| Compound | Symmetry | System | Theory | Remark | Defect formation enthalpy ΔHf [eV] |
|---|---|---|---|---|---|
| Al8Co4Sc | I4/mmm, No. 139 | neutral scandium-on-cobalt antisite defect (Sc_Co), vs. pure elements, 26 atoms/cell | TM | doubtful: it includes the strain energy of another functional's geometry | 2.14 |
| PdTa2 | Fmmm, No. 69 | neutral tantalum vacancy (V_Ta), supercell size: 27 atoms, chemical potential limit: Ta-rich | r2SCAN-L | doubtful: it includes the strain energy of another functional's geometry | 2.47 |
| Y2Pt2Pd4B | I4/mmm | neutral Pd vacancy, 36-atom cell, from the pure elements | r2SCAN | - | 1.42 |
| Al6BaRh | P4/mmm, No. 123 | neutral rhodium-on-aluminum antisite defect (Rh_Al) (next to 5 Al), vs. pure elements, 32 atoms/cell | optPBE-vdW | doubtful | -0.63 |
| Cd4Mg2S3Se3 | P2/m, No. 10 | neutral magnesium vacancy (V_Mg), vs. pure elements, 24 atoms/cell | SevenNet-l3i5 (machine-learned potential) | - | 3.51 |
| Ga3In5SSe7 | P1, No. 1 | neutral native selenium interstitial (Se_i), vs. pure elements, 32 atoms/cell | r2SCAN+rVV10 | doubtful: it includes the strain energy of another functional's geometry | 1.99 |
| WCr2 | Fd-3m | neutral Cr vacancy, 24-atom cell, Cr-rich | MACE-MPA-0 (machine-learned potential) | - | 2.25 |
| Al5NiSc3 | P31m, No. 157 | neutral aluminum vacancy (V_Al) (9-fold site), vs. pure elements, 27 atoms/cell | SevenNet-0 (machine-learned potential) | - | 1.10 |
| Ge3MoPt2 | Pmc2_1, No. 26 | neutral germanium vacancy (V_Ge) (next to 2 Ge, 1 Mo and 5 Pt), vs. pure elements, 24 atoms/cell | r2SCAN | - | 2.31 |
| CRu2YZn2 | P4/mmm, No. 123 | neutral yttrium vacancy (V_Y), vs. pure elements, 24 atoms/cell | r2SCAN | - | 4.43 |
| WCr4Al | F-43m | neutral W vacancy, 24-atom cell, from the pure elements | PBEsol | - | 4.96 |
| Fe2GaRu | F-43m, No. 216 | neutral ruthenium-on-iron antisite defect (Ru_Fe) (next to 4 Fe and 4 Ru), vs. pure elements, 32 atoms/cell | PET-OMat-S (machine-learned potential) | - | 0.79 |
| LaPSe | Pnma | neutral Se vacancy, 24-atom cell, from the pure elements | MS1 | doubtful: it includes the strain energy of another functional's geometry | 2.80 |
| c-boron nitride | - | neutral boron vacancy (V_B), supercell size: 54 atoms, chemical potential limit: B-rich | r2SCAN | - | 7.91 |
| AlIn2P3 | C222, No. 21 | neutral native phosphorus interstitial (P_i), vs. pure elements, 24 atoms/cell | optB88-vdW | doubtful: it includes the strain energy of another functional's geometry | 3.50 |
| Y4PtSe2S | P2/m | neutral Pt vacancy, 32-atom cell, from the pure elements | vdW-DF2 | doubtful: it includes the strain energy of another functional's geometry | 2.95 |
| NSc2TiZn | P4/mmm, No. 123 | neutral native nitrogen interstitial (N_i), vs. pure elements, 30 atoms/cell | PBEsol | - | -2.74 |
| AsNb3P5Ta3 | P1, No. 1 | neutral tantalum vacancy (V_Ta) (next to 4 As and 2 P), vs. pure elements, 48 atoms/cell | vdW-DF2 | doubtful: it includes the strain energy of another functional's geometry | 1.80 |
| CoNi | Pmmn, No. 59 | neutral cobalt vacancy (V_Co) (next to 4 Co and 8 Ni), supercell size: 24 atoms, chemical potential limit: Ni-rich | PBEsol | - | 1.82 |
| Sc8Te | P-62m | neutral C interstitial, 27-atom cell, Te-rich | r2SCAN+SOC | doubtful: it includes the strain energy of another functional's geometry | -1.63 |
| AgCu7 | Cmmm, No. 65 | neutral silver-on-copper antisite defect (Ag_Cu) (site 3 of 3), supercell size: 32 atoms, chemical potential limit: Cu-rich | AM05 | doubtful: it includes the strain energy of another functional's geometry | -0.10 |
| As4In7PSb2 | R3m, No. 160 | neutral indium-on-arsenic antisite defect (In_As) (site 4 of 4), vs. pure elements, 42 atoms/cell | LDA | doubtful: it includes the strain energy of another functional's geometry | 1.76 |
| Pt2Ni3B2 | C2/m | neutral B vacancy, 35-atom cell, from the pure elements | PBEsol | - | 1.29 |
| Pb7Se3Te4 | Cm, No. 8 | neutral selenium vacancy (V_Se) (site 2 of 3), vs. pure elements, 42 atoms/cell | HSE06 | doubtful: it includes the strain energy of another functional's geometry | 2.49 |
| Na2PbCdCl6 | R3 | neutral Na vacancy (site 1 of 2), 30-atom cell, from the pure elements | r2SCAN+rVV10 | - | 4.79 |
| arsenic(II) sulfide | C2/m, No. 12 | neutral fluorine interstitial (F_i), supercell size: 36 atoms, chemical potential limit: As-rich | PET-MAD-S 1.6 (machine-learned potential) | doubtful: it includes the strain energy of another functional's geometry | -2.15 |
| C3Si4Sn | R3m, No. 160 | neutral silicon vacancy (V_Si) (next to 1 C), vs. pure elements, 32 atoms/cell | PBEsol | - | 0.22 |
| plumbous oxide | I4/m, No. 87 | neutral native lead interstitial (Pb_i), supercell size: 24 atoms, chemical potential limit: Pb-rich | rev-vdW-DF2 | - | 1.41 |
| AsHSr | R3m, No. 160 | neutral native hydrogen interstitial (H_i), vs. pure elements, 36 atoms/cell | r2SCAN | - | 1.34 |
| Ge3Sn4 | P1, No. 1 | neutral lithium interstitial (Li_i), supercell size: 28 atoms, chemical potential limit: Ge-rich | LDA | doubtful: it includes the strain energy of another functional's geometry | -0.55 |
| Nb4Si3Ta | C2/c, No. 15 | neutral tantalum-on-niobium antisite defect (Ta_Nb), vs. pure elements, 32 atoms/cell | HSE06 | doubtful: it includes the strain energy of another functional's geometry | 0.14 |
| GeIr6Zn5 | Cmmm, No. 65 | neutral zinc vacancy (V_Zn) (site 3 of 3), vs. pure elements, 36 atoms/cell | r2SCAN+SOC | doubtful: it includes the strain energy of another functional's geometry | 2.46 |